First-principles data

Within MACE-MPA-0 (machine-learned potential), Co2NiGe6 [P-3m1] is found to have a V/N of 15.4 Å3/atom.